Simulation summary

Formula, Case, Functional, Calculated smallest direct gap [eV]
scheelite HfGeO4, "(001) surface plane, slab thickness = 10.5 Å", PBEsol, 3.897